According to r2SCAN+rVV10, N-substituted m-phase Hf0.5Zr0.5O2 (P21/c) with an anion-site N fraction of 3.12% and a compensating O-vacancy fraction of 1.56% (in-plane cell vectors of the polar phase's (111) plane scaled by -2% biaxial strain, own orientation of lowest energy, one special quasi-random Hf16Zr16O61N2 cell) (remark: the monoclinic phase is strongly distorted) has a CN_eff(Hf) of 6.4, an average bond length of Hf of 2.113 Å, a CN_eff(Zr) of 6.3, an average bond length of Zr of 2.127 Å, a CN_eff(O) of 3.3 and an average bond length of O of 2.123 Å.